{"formula": "manganese gold nitride (Mn₃AuN)", "sg": "P4̄m2", "xc": "AM05", "magnetic moment per atom [μ_B/atom]": 0.00}
{"formula": "SrMn2NAs", "sg": "Cmcm", "case": "on the lattice of CaMn2NAs", "xc": "SOGGA", "magnetic moment per atom [μ_B/atom]": 0.00}
{"formula": "Cs2SrMnI6", "sg": "Fm-3m", "xc": "TASK", "magnetic moment per atom [μ_B/atom]": 0.50}
{"formula": "MnPt2", "sg": "Immm", "xc": "DFT (r2SCAN)", "remark": "not the ground state", "magnetic moment per atom [μ_B/atom]": 1.41}
{"formula": "zirconium vanadium tungsten nitride (Zr₄VWN₆)", "sg": "C2/m", "xc": "LDA+SOC", "remark": "not the ground state", "magnetic moment per atom [μ_B/atom]": 0.10}
{"formula": "RuCuBi2O6", "sg": "R3", "case": "at 4 GPa", "xc": "optPBE-vdW", "remark": "not the ground state", "magnetic moment per atom [μ_B/atom]": 0.28}
{"formula": "rubidium ruthenium bromide (Rb₂RuBr₆)", "sg": "Fm3̄m", "xc": "OFR2", "magnetic moment per atom [μ_B/atom]": 0.22}
{"formula": "intermetallic MnFe₇", "sg": "Fm3̄m", "xc": "WC", "magnetic moment per atom [μ_B/atom]": 2.63}
{"formula": "L10 MnPd", "sg": "P4/mmm", "case": "ε_biax = -0.5% in the (001) plane", "xc": "hybrid DFT (HSE06)", "magnetic moment per atom [μ_B/atom]": 0.00}
{"formula": "neodymium gold zinc silicide (Nd₂AuZnSi₂)", "sg": "P6̄m2", "case": "under an applied pressure of 6 GPa", "xc": "PBEsol+U", "magnetic moment per atom [μ_B/atom]": 1.12}
{"formula": "NiO2F2", "sg": "P-1", "case": "on the lattice of PdO2F2", "xc": "hybrid DFT (HSE06)", "magnetic moment per atom [μ_B/atom]": 0.00}
{"formula": "Os2AlInO8", "sg": "P-1", "xc": "rev-vdW-DF2", "magnetic moment per atom [μ_B/atom]": 0.09}
{"formula": "NiGeO3", "sg": "R3c", "case": "on the lattice of NiSnO3", "xc": "DFT (PBEsol)", "magnetic moment per atom [μ_B/atom]": 0.40}
{"formula": "intermetallic TiRuAl₂", "sg": "Fm3̄m", "xc": "r²SCAN+D3(BJ)-ATM", "magnetic moment per atom [μ_B/atom]": 0.14}
{"formula": "chromium monogermanide", "sg": "P2₁3", "case": "(001) plane strained biaxially by +1.5%, remaining dimensions unchanged", "xc": "rev-vdW-DF2+SOC", "magnetic moment per atom [μ_B/atom]": 0.52}
{"formula": "V₄IBr₇", "sg": "P3m1", "xc": "DD-r²SCANH", "remark": "not the ground state", "magnetic moment per atom [μ_B/atom]": 1.00}
{"formula": "intermetallic Zr₂CuPdAl₂", "sg": "C2/m", "xc": "hybrid DFT (HSE06)", "magnetic moment per atom [μ_B/atom]": 0.37}
{"formula": "intermetallic NbFe₄Au", "sg": "F4̄3m", "case": "at the lattice parameters of ZrFe₄Au", "xc": "r²SCAN+rVV10", "magnetic moment per atom [μ_B/atom]": 1.48}
{"formula": "CuCrSe2", "sg": "R3m", "xc": "hybrid DFT (HSE06)", "magnetic moment per atom [μ_B/atom]": 0.75}
{"formula": "lead scandium ruthenium oxide (PbSc₂RuO₆)", "sg": "R3", "case": "ε_biax = -1% in the (0001) plane", "xc": "hybrid DFT (HSE06)", "magnetic moment per atom [μ_B/atom]": 0.20}
{"formula": "L12 MnNi₃", "sg": "Pm3̄m", "case": "under uniaxial strain of -2% in the [001] direction", "xc": "DFT-LDA", "magnetic moment per atom [μ_B/atom]": 1.06, "lab value": "unstrained Ni0.75Mn0.25 (Pm-3m): saturation moment per atom 1.02 μB (atomically ordered)"}
{"formula": "strontium iron sulfide (SrFe₂S₄)", "sg": "I4/m", "xc": "HSE03", "magnetic moment per atom [μ_B/atom]": 0.00}
{"formula": "ZnMnSn", "sg": "P4/nmm", "case": "on the lattice of MgMnSn", "xc": "DFT (PBEsol)", "magnetic moment per atom [μ_B/atom]": 0.85}
{"formula": "intermetallic YCo₂Zn", "sg": "R3m", "xc": "DFT (r2SCAN)", "magnetic moment per atom [μ_B/atom]": 0.73}